Simulation summary

compound	case	theory	remark	result
amorphous InGaZnO4 (cooled at 270 K/ps)	Ga atom (neighbours O at 1.84, 1.85 and 1.87 Å; H at 1.65 Å; nearest metal Zn at 3.17 Å; 1.65 Å from the defect) at an O vacancy holding two H (charge +2; as one H on metal and a hydroxyl; the missing O was bonded to 1 In, 1 Ga and 2 Zn; nearest metals Ga at 1.8 Å, In at 2.1 Å, Zn at 2.4 Å, Zn at 2.5 Å and In at 3.5 Å)	LAK ΔSCF on r2SCAN geometries	not checked against measurements; a learned potential made the glass; without the cell's charged background, about 0.2 eV higher per unit of positive charge	core-level Ga 2p binding-energy shift (relative to its element's mean in the defect-free film) 0.57 eV
the reaction MoO(OH)I2* + H* → MoOI2* + H2O* on Mo(110)	-	RPBE//rev-vdW-DF2	this method puts whole depositions too far uphill	reaction energy (each species adsorbed separately) 0.89 eV